When recoil-free γ-ray resonance absorption by tin-119 in orthorhombic Ti$_3$Sn is calculated with r2SCAN, the isomer shift (IS) at the Sn site relative to CaSnO$_3$ or SnO$_2$ is 1.51 mm/s, the Sn quadrupole splitting is -0.24 mm/s, the electric field gradient V$_{zz}$ at Sn is 2.86 ×10²¹ V/m² and the η$_Q$(Sn) is 0.01.
We ran r2SCAN on Pb$_6$B$_{10}$O$_{21}$ (space group P-1) and found that its elastic constant C$_{44}$ is 35.9 GPa, its elastic constant C$_{55}$ is 24.6 GPa, its elastic constant C$_{66}$ is 34.5 GPa, its elastic constant C$_{14}$ is 4.3 GPa, its elastic constant C$_{15}$ is -13.3 GPa and its elastic constant C$_{16}$ is 5.3 GPa.